Q: What does r2SCAN+rVV10 give for Ir(111) + 1.3 H/nm² (adsorbed on the bare surface) (0.76 nm² slab cell) (remark: from a provisional projection)?
A: The average H–Ir ICOHP of added H bonded to 1 Ir is -3.76 eV and the mean ICOBI per H–Ir bond, added H with 1 Ir neighbors is 0.62.